Calculated properties

We ran hybrid DFT (HSE06) on monoclinic Ta2Ru2SiGe in Pm and found that its electronic DOS in a window of about ±0.2 eV centered on the Fermi energy is 0.496 states/eV per atom.

We ran r²SCAN-L on Ag in Im-3m (at 7.5 GPa) and found that its electronic DOS in a window of about ±0.2 eV centered on the Fermi energy is 0.274 states/eV per atom and its average v_F is 14.01 10⁵ m/s.

We ran WC on orthorhombic Pt5Zn3 in Cmmm (+2% [001] uniaxial strain, lateral dimensions fixed) and found that its electronic DOS in a window of about ±0.2 eV centered on the Fermi energy is 0.536 states/eV per atom.

We ran MVS on cubic Cu3AsSe4 in P-43m ([001] axis strained uniaxially by -1%) and found that its electronic DOS in a window of about ±0.2 eV centered on the Fermi energy is 0.301 states/eV per atom.

When tetragonal Ti5Mo4Co in P4/mmm is calculated with SOGGA, the electronic DOS in a window of about ±0.2 eV centered on the Fermi energy is 1.307 states/eV per atom, the spin polarisation near the Fermi level is -1.79 % and the maximum spin magnetic moment on a single atom is 0.484 μ_B.

When Ni7Zn3 in C2/m is calculated with DFT (r2SCAN), the electronic DOS in a window of about ±0.2 eV centered on the Fermi energy is 0.676 states/eV per atom, the spin polarisation near the Fermi level is -47.38 % and the maximum spin magnetic moment on a single atom is 0.485 μ_B.

We ran optB86b-vdW on monoclinic Mo2NiAs in P2_1/m and found that its electronic DOS in a window of about ±0.2 eV centered on the Fermi energy is 0.572 states/eV per atom.

We ran r²SCAN+SOC on HfPd2 in I4/mmm and found that its electronic DOS in a window of about ±0.2 eV centered on the Fermi energy is 0.568 states/eV per atom.